Co5Ir3 (Cmmm) by DFT-r2SCAN -> worst-axis ρ_0λ 8.49 ×10⁻¹⁶ Ω m², spin polarisation of the current 10 %
tetragonal MgAu5Ga (P4/mmm) by DFT-r2SCAN -> worst-axis ρ_0λ 11.2 ×10⁻¹⁶ Ω m²
rhombohedral Ti (R-3m) by DFT-r2SCAN -> worst-axis ρ_0λ 12.3 ×10⁻¹⁶ Ω m²
tetragonal YPt3Ga4 (P4/mmm) by DFT-r2SCAN -> worst-axis ρ_0λ 15.2 ×10⁻¹⁶ Ω m²
orthorhombic Ca3In2Ga3 (Cmcm) by DFT-r2SCAN -> worst-axis ρ_0λ 53.0 ×10⁻¹⁶ Ω m²
monoclinic Sr2BiSnO6 (P21/c) by DFT-r2SCAN -> worst-axis ρ_0λ 47.4 ×10⁻¹⁶ Ω m²
tetragonal AgGa2 (P4/mmm) by DFT-r2SCAN -> worst-axis ρ_0λ 10.8 ×10⁻¹⁶ Ω m²
tetragonal Sr2Au7Ga (P-4m2) by DFT-r2SCAN -> worst-axis ρ_0λ 18.9 ×10⁻¹⁶ Ω m²
orthorhombic LaSiP (Cmcm) by DFT-r2SCAN -> worst-axis ρ_0λ 507 ×10⁻¹⁶ Ω m²
tetragonal V2NiGe (P4/mmm) by DFT-r2SCAN -> worst-axis ρ_0λ 32.8 ×10⁻¹⁶ Ω m²
tetragonal La2IrGa8 (P4/mmm) by DFT-r2SCAN -> worst-axis ρ_0λ 38.7 ×10⁻¹⁶ Ω m²
VFeRh2 (I4/mmm) by DFT-r2SCAN -> worst-axis ρ_0λ 8.82 ×10⁻¹⁶ Ω m²